DFT results

Task: estimate the r2SCAN+D3(BJ) result for Te incorporated on the Cl sublattice (Te_Cl) (site 1 of 3) in ordered RuCl2.5Br0.5 (Amm2) (1 of 20 replaced).
Answer: density of states within about 0.4 eV of the Fermi energy 0.618 states/eV per atom

Q: What does HSE give for N incorporated on the O sublattice (N_O) in cesium plutonyl chloride (C2/m) (25% N substitution)?
A: The calculated E_LUMO − E_HOMO is 2.408 eV, the total spin moment ms of the cell is 3 Bohr magnetons and the largest on-site spin moment is 2.258 Bohr magnetons.

Q: What does HSE give for Pb incorporated on the vanadium sublattice (Pb_V) in L12 Pd3V (12.5% Pb substitution) (remark: not the ground state)?
A: The density of states within about 0.4 eV of the Fermi energy is 0.422 states/eV per atom, the spin polarisation of the electronic states near the Fermi level is 24.30 %, the total spin moment ms of the cell is 12.43 Bohr magnetons and the largest on-site spin moment is 2.042 Bohr magnetons.

Task: estimate the PET-OMat-S (machine-learned potential) result for Zr5TiN (Cm).
Answer: vt (polycrystal) 2.690 km s⁻¹ and elastic Debye temperature θD 331.2 K

Q: What does LDA give for the (11-20) surface of GaAlAsSb (R3m) (6.3 Å film)?
A: The IP is 5.13 eV.

Q: What does GW (G0W0@r2SCAN) give for Zr incorporated on the Ti sublattice (Zr_Ti) in O6PbSnTi2 (Amm2) (1 of 8 replaced)?
A: The calculated widest band gap in the vicinity of the Fermi level is 2.965 eV and the calculated E_LUMO − E_HOMO is 2.965 eV.

Task: estimate the HSE result for the (0001) surface of Pt2AuAg3 (P-3m1) (14.1 Å film).
Answer: electron work function 4.80 eV

Q: What does HSE give for Al8La3Sr (Cm)?
A: The density of states within about 0.4 eV of the Fermi energy is 0.469 states/eV per atom.

Q: What does r²SCAN give for Cu2Hf (I4/mmm)?
A: The density of states within about 0.4 eV of the Fermi energy is 0.405 states/eV per atom.

Task: estimate the N12-SX result for Sb incorporated on the As sublattice (Sb_As) (site 1 of 2) in Al2As3Ga2P (Pmm2) (1 of 12 replaced).
Answer: calculated widest band gap in the vicinity of the Fermi level 1.861 eV and calculated E_LUMO − E_HOMO 1.861 eV

Task: estimate the PET-MAD-S 1.6 (machine-learned potential) result for MgHgTe2 (P3m1).
Answer: heat of formation -0.64 eV per atom

Task: estimate the HSE result for a (010)-oriented C4FeSc3 surface (Immm) (4.3-Å-thick slab).
Answer: calculated band gap Eg 0.00 eV
Measurements on bulk C4FeSc3 (Immm) find a band gap of 0 eV (a metal, no gap).

Task: estimate the GGA-PBEsol result for a (110)-oriented AlCuHfRh surface (F-43m) (8.8-Å-thick slab).
Answer: density of states within about 0.2 eV of the Fermi energy 0.566 states/eV per atom

Q: What does GGA-PBEsol give for a (110)-oriented MgSc4Zr surface (P4/mmm) (11.3-Å-thick slab)?
A: The density of states within about 0.2 eV of the Fermi energy is 1.729 states/eV per atom.

Q: What does GGA-PBEsol give for Sb incorporated on the Pb sublattice (Sb_Pb) in MgO6Pb2Ru (C2/m) (1 of 6 replaced)?
A: The density of states within about 0.4 eV of the Fermi energy is 0.401 states/eV per atom, the spin polarisation of the electronic states near the Fermi level is 12.27 %, the total spin moment ms of the cell is 5.053 Bohr magnetons and the largest on-site spin moment is 0.983 Bohr magnetons.

Q: What does GGA-PBEsol give for MgMo2Si2 (P4/mbm)?
A: The heat of formation is -0.37 eV per atom.

Task: estimate the r²SCAN result for W incorporated on the Cr sublattice (W_Cr) in AlCr4V (F-43m) (1 of 16 replaced).
Answer: energy of substitution 0.52 eV

Q: What does r2SCAN+D3(BJ) give for a neutral Bi-on-La antisite defect (Bi_La) in BiLaRb2Se4 (P2/m) (32-atom cell, chemical potentials of the pure elements)?
A: The E_f is 4.69 eV.

Q: What does PBEsol0 give for H incorporated on the O sublattice (H_O) (3-fold site) in magnesium orthovanadate (R-3m) (1 of 32 replaced)?
A: The calculated widest band gap in the vicinity of the Fermi level is 3.731 eV, the calculated E_LUMO − E_HOMO is 3.731 eV, the total spin moment ms of the cell is 1 Bohr magnetons and the largest on-site spin moment is 0.773 Bohr magnetons.
Experimentally, undoped Mg3V2O8 (Cmce) has an optical gap of 3.85 eV (fundamental absorption boundary, optical absorption).

Task: estimate the GGA-PBEsol result for the (010) surface of WRh2Co (Ama2) (9.2 Å film).
Answer: average nearest-neighbour interatomic distance 2.498 Å, slab thickness between the outermost nuclei 7.556 Å and minimum distance between any two atoms 2.422 Å

Task: estimate the r²SCAN result for AgCu3Hg2S4Se4Sn2 (P1).
Answer: average distance between Ag and its 4 nearest neighbours 2.581 Å

Q: What does GGA-PBEsol give for C6Nb5Ti (C2/m)?
A: The calculated band gap Eg is 0.00 eV.

Q: What does r2SCAN+D3(BJ)-ATM give for a neutral S-on-Cl antisite defect (S_Cl) in AlClS (P21/m) (48-atom supercell)?
A: The calculated widest band gap in the vicinity of the Fermi level is 2.361 eV and the calculated E_LUMO − E_HOMO is 1.069 eV.

Q: What does rMS-RPBEl give for ordered Hf0.75Zr0.25O2 (Pm) (remark: doubtful: it includes the strain energy of another functional's geometry)?
A: The formation energy referenced to the Pnma phases of HfO2 and ZrO2 is 0.670 meV/atom.